DFT results

Formula; Space group; Functional; Enthalpy of formation [eV per atom]; experimental value
RbAlSiTe₄; Ama2; r²SCAN+rVV10; -0.6; -
AlSbO₃; R3m; r²SCAN+rVV10; -2.3; -
CaCu5-type LaNi₅; P6/mmm; PBEsol; -0.3; formation enthalpy = -161.4 kJ/mol (298 K, Al solution calorimetry)
Ba2YAuO6; Fm-3m; r2SCAN; -2.3; -
LaAgO₂; P2₁/c; r2SCAN; -2.4; -
Li₂Ni₂IrSi; P-3m1; PBE; -0.4; -
Li₃Pd₄Cu₃; P-6m2; r2SCAN; -0.2; -
NaPbBi; P-6m2; r²SCAN+rVV10; -0.1; -
Cs₂HgMnCl₆; Fm-3m; r²SCAN+U+rVV10; -1.7; -
KFePdO₄; P2/m; r2SCAN; -1.2; -
MgAl; P4/nmm; PBEsol; 0.0; -
CaSc2O4; Fd-3m; HSE06; -3.5; -
LiSnN; R-3m; r²SCAN+rVV10; -0.2; -
NbTe₄I; C2/c; r²SCAN+D4; -0.4; -
InAlSi₂Te₆; R3; r²SCAN+rVV10; -0.3; -
M′-SmTaO₄; -; r2SCAN; -3.5; -
Be2AlF7; R-3; r²SCAN+rVV10; -3.7; -
SrMgPd; Pnma; r2SCAN; -0.5; -
NaMgPO₄; P2₁/c; r²SCAN+rVV10; -2.7; -
Hf2Re3N2; I4/mmm; r2SCAN; -1.1; -
NaHg; Cmmm; PBEsol; -0.2; NaHg (phase not stated): formation enthalpy = -11.3 kcal/mol (298 K)
AlSi₃C₃N; C222₁; r²SCAN+D4; -0.6; -
ZrMnSi; Pnma; r2SCAN; -0.8; -
HoCuSb₂; P4/nmm; r²SCAN+rVV10; -0.7; -